- gaseous ZrCl3(OCH2CF3), name: trichloro(2,2,2-trifluoroethoxo)zirconium: ωB97M-V//ωB97X-D3(BJ) Zr 4d contribution to the orbital occupied by the extra electron at the optimized anion geometry 69 %, Zr 5s contribution to the orbital occupied by the extra electron at the optimized anion geometry 14 %, Cl 3p contribution to the orbital occupied by the extra electron at the optimized anion geometry 9 %, fraction of the excess-electron orbital not spanned by the occupied free-atom shells at the anion equilibrium geometry 6 %, rms radius of the added electron's orbital at the anion equilibrium geometry 1.6 Å
- gaseous Zr(NH2)(NMe2)2, name: amidobis(dimethylamido)zirconium: ωB97M-V//ωB97X-D3(BJ) Zr 4d contribution to the orbital occupied by the extra electron at the optimized anion geometry 50 %, Zr 5s contribution to the orbital occupied by the extra electron at the optimized anion geometry 38 %, fraction of the excess-electron orbital not spanned by the occupied free-atom shells at the anion equilibrium geometry 7 %, rms radius of the added electron's orbital at the anion equilibrium geometry 2.5 Å
- gaseous ZrCp(OH), name: (cyclopentadienyl)(hydroxo)zirconium: ωB97M-V//ωB97X-D3(BJ) (remark: a ground state's spin is unsure) Zr 4d contribution to the orbital occupied by the extra electron at the optimized anion geometry 80 %, C 2p contribution to the orbital occupied by the extra electron at the optimized anion geometry 12 %, fraction of the excess-electron orbital not spanned by the occupied free-atom shells at the anion equilibrium geometry 5 %, rms radius of the added electron's orbital at the anion equilibrium geometry 1.9 Å
- gaseous Zr(SMe)4, name: tetrakis(methanethiolato)zirconium: ωB97M-V//ωB97X-D3(BJ) Zr 4d contribution to the orbital occupied by the extra electron at the optimized anion geometry 80 %, S 3p contribution to the orbital occupied by the extra electron at the optimized anion geometry 4 %, fraction of the excess-electron orbital not spanned by the occupied free-atom shells at the anion equilibrium geometry 6 %, rms radius of the added electron's orbital at the anion equilibrium geometry 1.9 Å